Computed values

formula	space group	system	experimental value	theory	remark	result
Cl-covered Si(110)	-	reaction SiH4(g) + Cl* → SiH3* + HCl(g) (exchange with a surface group; the two bonds swap partners) at a surface Si atom, 1.25 nm² surface cell	-	ωB97M-V//r2SCAN+rVV10 with a CCSD(T) cluster correction	not checked against measurements; includes the strain of a crowded layer	adsorption energy before reaction (negative if bound) -0.18 eV; reaction energy (from the separated reactants to the separated products) 0.55 eV; reaction energy (from the separated reactants to the adsorbed products, before desorption) 0.36 eV; desorption energy of the gaseous product 0.19 eV
amorphous InGaZnO₄	-	O atom (of a hydroxyl; neighbours Ga at 2.15 Å (which has 3 O), In at 2.30 Å (5 O), In at 2.40 Å (6 O); H at 0.973 Å; 0.97 Å from the defect) at interstitial H (charge -1; as a hydroxyl; nearest metals In at 2.5 Å, Ga at 2.6 Å, Ga at 2.7 Å, In at 2.8 Å and Ga at 2.9 Å)	-	r2SCAN meta-GGA	such values missed their lab check; a learned potential made the glass; metals trap two of the electrons, and in HSE06 such forms are almost never as stable as charge +1	quadrupole coupling C_Q of ¹⁷O -5.05 MHz; field-gradient asymmetry η 0.40
amorphous Al2O3 with 7.2 OH per nm²	-	reaction O-H* + MoF6 → O-MoF5* + HF at a full inhibitor layer of bis(dimethylamino)dimethylsilane (bound by SiMe2(NMe2)2 + H* → SiC4H12N* + C2H7N; 1.8 per nm²), 1.11 nm² cell	-	r2SCAN+rVV10	one patch of a glass that a learned potential made; the slab has a lower form	reacting H-F distance at the transition state 1.11 Å; reacting Mo-O distance at the transition state 1.92 Å; reacting O-H distance at the transition state 1.22 Å; reacting Mo-F distance at the transition state 2.31 Å
isolated neutral Ca–Pb atom pair	-	lowest-energy state found, classical scattering from the repulsive branch, as a function of c.m. collision energy	-	scalar-relativistic r2SCAN	not checked against measurements	momentum-transfer cross section (at 100 eV) 5.04 Å²; momentum-transfer cross section (at 300 eV) 3.03 Å²; momentum-transfer cross section (at 1000 eV) 1.62 Å²; momentum-transfer cross section (at 3000 eV) 0.840 Å²
hydroxylated monoclinic HfO2(-111), with 2.3 terminal OH and 2.3 bridging OH per nm²	-	band of the Mo-Cl stretch of Cl bonded to Mo (mixed with the skeletal bend at Hf bonded to seven O; 2 modes per cell) at the reacting site after the step O-H* + MoO2Cl2 → O-MoO2Cl* + HCl, 1.3 nm² cell	-	DFT (PBEsol)	the product may have lower forms	mean length of the stretching bonds 2.262 Å
elementary step RhH(PF₃)₄* → RhH(PF₃)₃* + PF₃* on Rh(111) at an P precoverage of 5.1 nm⁻²	-	surface cell area 1.57 nm²	-	harmonic transition-state theory on optB88-vdW//rev-vdW-DF2	the same calculation in rev-vdW-DF2 missed its lab check on clean surfaces' barriers; the surface itself rearranges	log10 of the backward rate constant in s⁻¹ (300 °C, per site at unit coverages) -7.3
Ni2Si	Pnma	(110) surface, outer planes as cut: Si/Ni/Ni/Ni at depths of 0.0/0.1/0.5/0.8 Å, axes: 5.0 × 3.7 × 7.0 Å	Ni2Si (Pnma): work function 4.94 eV	rev-vdW-DF2	not checked against measurements	work function 5.05 eV
a-InZnO (In:Zn = 1:2)	-	O vacancy (charge +1; the missing O was bonded to 4 In; nearest metals In at 1.9 Å, In at 2.1 Å, In at 2.5 Å, Zn at 2.9 Å and In at 2.9 Å)	-	LAK on r2SCAN geometries	not checked against measurements; a learned potential made the glass; it may ionize in a larger cell; this form is never the stable one in HSE06	standard deviation of the whole ESR pattern from In, Ga and H hyperfine splittings 215.0 mT; standard deviation of the whole ESR pattern from In, Ga and H hyperfine splittings (without the nucleus that adds most) 90.2 mT; participation ratio of the spin (as a share of a cell of about 160 atoms) 0.072
the reaction CH3CHCH* → CH3CHC* + H* on Co(0001)	-	-	-	RPBE//rev-vdW-DF2	-	activation barrier from the adsorbed reactant 0.31 eV
COOH* → COH* + O* on Ni(111)	-	-	-	harmonic transition-state theory on RPBE//rev-vdW-DF2	-	log10 of the forward rate constant in s⁻¹ (200 °C) -1.3; log10 of the forward rate constant in s⁻¹ (300 °C) 1.1; log10 of the forward rate constant in s⁻¹ (400 °C) 2.9; log10 of the backward rate constant in s⁻¹ (300 °C, per site at unit coverages) 0.3
AlN	-	Ca interstitial defect (Caᵢ), most stable configuration on the diffusion path	-	r2SCAN meta-GGA	not checked against measurements	lowest principal value of the elastic dipole (positive if it expands the crystal) (charge +2, Fermi level at the valence band top) 16.2 eV; middle principal value of the elastic dipole (positive if it expands the crystal) (charge +2, Fermi level at the valence band top) 17.7 eV; highest principal value of the elastic dipole (positive if it expands the crystal) (charge +2, Fermi level at the valence band top) 41.0 eV
OH-terminated amorphous SiO₂ (4.1 OH nm⁻²)	-	MoO2Cl2 adsorbed on a full inhibitor layer of tris(dimethylamino)(methyl)silane (bound by SiMe(NMe2)3 + H* → SiC5H15N2* + C2H7N; 1.4 per nm²), in-plane cell area 1.45 nm², pressure of the gas 10 Pa	-	transition-state theory on HSE06-D3(BJ)//r2SCAN+rVV10	not checked against measurements; one patch of a glass that a learned potential made; the slab has a lower form; with estimated vibrations	log10 of the equilibrium fractional coverage by the intact molecule, ignoring reactions (400 °C) -9.0